crystal, system, theory, remark, net number of Pt atoms deposited per unit area per cycle at 200 °C [atoms/nm²], net number of Si atoms deposited per unit area per cycle at 200 °C [atoms/nm²]
thermal atomic layer deposition of PtSi from sequential Pt(CH2CHCH2)2 and SiH4 pulses on the silicon-terminated PtSi(011) surface (lattice parameters b < a < c), "doses: 10 Pa for 2 s then 100 Pa for 10 s, with 5 s purges", a mean-field microkinetic model on RPBE//rev-vdW-DF2 (worse than guessing on published processes), "this model missed its lab check; growth from the precursor alone may be false; the model has no sink for the precursor's carbon, so any that stays limits growth; saturation is unsure, as dense layers rebuild the surface; no growth of PtSi, with solid C favoured; that may be false, as this functional puts deposition too far uphill; not yet steady", 0.011, 0.0071